Calculated properties

formula  symmetry  system  theory  remark  defect formation energy [eV]
Au14CuGe  Amm2  neutral Au vacancy (site 1 of 7), 32-atom cell, from the pure elements  DFT (PBEsol)  -  0.62
In5Ga3P6Sb2  Fmm2  neutral Cu interstitial, 32-atom cell, from the pure elements  GAM  doubtful: it includes the strain energy of another functional's geometry  2.02
monoclinic YCu₆Ga₆  #12  neutral Cu vacancy (site 2 of 2), pure-element reservoirs, 26-atom supercell  DFT (PBEsol)  -  0.92
monoclinic Ba₃Au₉Sn₂  #12  neutral Sn vacancy, pure-element reservoirs, 28-atom supercell  MACE-MPA-0 (machine-learned potential)  -  0.78
hexagonal Mg₃In  #194  neutral antisite Mg on the In sublattice, 24-atom cell, In-rich growth conditions  r2SCAN+D4  doubtful: it includes the strain energy of another functional's geometry  0.70
rhombohedral HgZn₃S₃Se  #160  neutral antisite Hg on the S sublattice (site 3 of 3), pure-element reservoirs, 32-atom supercell  r2SCAN meta-GGA  -  3.03
cubic Mn₂IrAl  #216  neutral Mn vacancy (next to 4 Ir and 4 Mn), pure-element reservoirs, 32-atom supercell  DFT (PBEsol)  doubtful: the cells may be in different spin or electronic states, so their differences needn't come from the stated change  3.34
tetragonal ZnGa₅O₈  #119  neutral Ga vacancy (6-fold site), pure-element reservoirs, 28-atom supercell  DFT-LDA  doubtful: it includes the strain energy of another functional's geometry  2.68
Sr2MnWO6  P21/c  neutral O vacancy (site 1 of 3), 40-atom cell, from the pure elements  r2SCAN+rVV10  not the ground state  5.95
orthorhombic Sr₂CdO₃  #44  neutral Cd self-interstitial, pure-element reservoirs, 30-atom supercell  r2SCAN meta-GGA  -  3.35
tetragonal Mg₃Au₁₂In  #123  neutral Mg vacancy (site 2 of 2), pure-element reservoirs, 32-atom supercell  r2SCAN+rVV10  -  1.84
orthorhombic Cd₃Zn₂S₄Te  #44  neutral Cd vacancy (site 3 of 3), pure-element reservoirs, 30-atom supercell  r2SCAN meta-GGA  -  4.10
tetragonal V₅B₂P  #140  neutral antisite P on the vanadium sublattice (14-fold site), pure-element reservoirs, 32-atom supercell  DFT (PBEsol)  -  2.44
trigonal HfZrSe₃Te  #164  neutral Zr vacancy, pure-element reservoirs, 36-atom supercell  r2SCAN+D3(BJ)  doubtful  5.31
NbSiSe  P4/nmm  neutral Se vacancy, 48-atom cell, from the pure elements  rVV10  -  2.82
KH3O2  P21/c  neutral O vacancy (3-fold site), 24-atom cell, from the pure elements  DFT (PBEsol)  -  3.92
Sr2Pt3AuSi4  P-4m2  neutral Si vacancy (site 2 of 3), 40-atom cell, from the pure elements  DFT (PBEsol)  -  1.75
tetragonal TaVPt₁₄  #123  neutral Pt vacancy (site 2 of 5), pure-element reservoirs, 32-atom supercell  SevenNet-l3i5 (machine-learned potential)  -  0.59
Cd2Zn5S7  R3m  neutral H interstitial, 42-atom cell, from the pure elements  r2SCAN+D4  doubtful: it includes the strain energy of another functional's geometry  2.38
tetragonal Ba₂Au₄GaGe₃  #115  neutral Ba vacancy, pure-element reservoirs, 30-atom supercell  DFT (PBEsol)  -  3.76
TiW7  P4/mmm  neutral O interstitial, 32-atom cell, Ti-rich  r2SCAN meta-GGA  -  -0.28
LaScZn4  F-43m  neutral Zn-on-Sc antisite, 24-atom cell, from the pure elements  r2SCAN meta-GGA  -  0.91
trigonal Sr₃NiAl₃Ge₂  #157  neutral Al vacancy, pure-element reservoirs, 27-atom supercell  DFT (PBEsol)  -  1.37
monoclinic As₈Te₃  #12  neutral As vacancy (site 3 of 4), 33-atom cell, Te-rich growth conditions  rev-vdW-DF2  -  0.48